Simulation summary

PBEsol+D3(BJ) predicts that a (100) film of LaGaO3 (about 8 Å thick) has an EA of 3.61 eV.

r2SCAN gives Cd_In in Ga₃InSe₃S (space group P3m1, No. 156) (1 out of 4) (remark: doubtful: it includes the strain energy of another functional's geometry) an energy of substitution of 1.18 eV.

PBEsol predicts that the (110) surface of cristobalite-like GeSe2 (space group I-42d) (10.2 Å film) has an average nearest-neighbor distance of 2.316 angstrom, a height difference between the highest and lowest nuclei in the film of 10.05 angstrom and a minimum nearest-neighbour distance of 2.166 angstrom.

MACE-MPA-0 (machine-learned potential) predicts that Si3C2Ge (space group I-4m2) (remark: doubtful: it relaxed to a cell whose proportions differ from the given one's by over 8%) has a wavenumber of the lowest-lying optical phonon at the Brillouin zone centre (negative if imaginary) of 140.8 cm^-1.

PBEsol predicts that the (11-20) surface of Al2AsSb (space group R3m) (14.6 Å film) has a calculated direct gap E_g,dir of 0.932 eV.

PBE predicts that a (10-10) slab of ordered Ge₀.₇₅Sn₀.₂₅ (space group P-3m1, No. 164) (slab thickness 14.4 Å, H-passivated) has an EA of 4.05 eV.

PBEsol gives a (110) slab of ordered Sc₀.₈Al₀.₂N (space group I4/m, No. 87) (thickness t = 9.8 Å) a surface formation energy of 2.17 J/m^2.

RPBE gives Hf_Zr in Co₂Zr (space group Fd-3m, No. 227) (with 25% hafnium) a D(E) averaged from about 0.4 eV below to about 0.4 eV above E_F of 1.251 states/eV per atom.

r2SCAN+D3(BJ) predicts that Sc₂CN (space group P4/mmm, No. 123) has a bulk modulus K of 188 GPa.

PBE+D3(BJ) predicts that TaHfSe₄ (space group C2/m, No. 12) has an avg. interlayer spacing of 6.095 angstrom.

PBE predicts that the (11-20) surface of layered LiMoO2 (space group R-3m) (6.9 Å film) has a vacuum work function of 3.38 eV.

PET-OMat-S (machine-learned potential) gives Al_Zn (site 2 of 3) in 6H-ZnS (1 out of 18) an energy of substitution of 0.16 eV.

PBEsol predicts that O_N (site 4 of 4) in alpha-Si₃N₄ (space group P31c, No. 159) (1 out of 16) has an energy of substitution of 1.23 eV.

PBE predicts that Al_Ge (next to 4 Ge) in ordered Sn₀.₃₇₅Ge₀.₆₂₅ (space group R3, No. 146) (1 out of 20) has a lattice constant a of 10.45 angstrom, a lattice constant c of 6.494 angstrom, a mean dopant–neighbour distance over the 4 closest atoms of 2.593 angstrom and a volume change per atom of 0.817 %.

PBE predicts that AlIn₂As₃ (space group P3m1, No. 156) has a volume of 27.5 Å³ per atom.

PBE+U predicts that O_F (site 5 of 5) in AlCuK₄F₈ (space group C2/m, No. 12) (with 12.5% oxygen) (remark: doubtful) has a net spin magnetization integrated over the cell of 0.999 Bohr magnetons and a largest local spin magnetic moment μ_spin of 0.798 Bohr magnetons.

LDA gives a 2D form of TaSTe (space group R3m, No. 160) (2 ML) (remark: doubtful) a vacuum work function of 5.14 eV.

revPBE gives TaScO₄ (space group Cmc2₁, No. 36) (remark: doubtful: it includes the strain energy of another functional's geometry) a ΔE_f of -2.92 eV/atom.

PBE predicts that Fᵢ⁰ in AlInO₃ (space group R3c, No. 161) (40-atom supercell) has a net spin magnetization integrated over the cell of 1 Bohr magnetons and a largest local spin magnetic moment μ_spin of 0.150 Bohr magnetons.

LDA predicts that Hf2Ta3 (space group C2/m) has a ΔE_f of 0.09 eV/atom.

PBE gives V_O⁰ (site 3 of 4) in Sn₂HfGeO₈ (space group Cmm2, No. 35) (24-atom supercell, referenced to the pure elements) an E_f of 3.70 eV.

MACE-MPA-0 (machine-learned potential) predicts that a (10-10) slab of CdPbTe₂ (space group R-3m, No. 166) (thickness t = 7.8 Å) has a surface formation energy of 0.19 J/m^2.

PBE+D3(BJ) predicts that a sheet of Janus PtSSe (space group P3m1) (1 layer) has a cleavage energy of 0.64 J/m^2.

PBE+D3(BJ) gives a 2D form of 3R-NbSe₂ (thickness 1 layer) an average nearest-neighbor distance of 2.601 angstrom, a thickness between the outermost atoms of 3.369 angstrom and a lattice constant a of 3.434 angstrom.